Within r2SCAN, an O atom (neighbours Ga at 1.84 Å (which has 4 O), In at 2.06 Å (5 O), In at 2.15 Å (4 O); 3.1 Å from the defect) at an O vacancy (charge +1; the missing O was bonded to 2 In and 1 Ga; nearest metals In at 2.0 Å, In at 2.2 Å, Ga at 2.8 Å, Zn at 3.8 Å and Zn at 4.0 Å) in InGaZnO$_4$ in a low-density amorphous state at 5.53 g/cm³ (remark: not checked against measurements; a learned potential made the glass; this form is never the stable one in HSE06) is found to have a ¹⁷O Fermi contact term of -70.2 MHz, a principal value of A(¹⁷O) with the smallest magnitude of -57.2 MHz, a ¹⁷O hyperfine tensor eigenvalue of second-largest magnitude of -57.2 MHz and a ¹⁷O hyperfine principal value (largest in magnitude) of -96.1 MHz.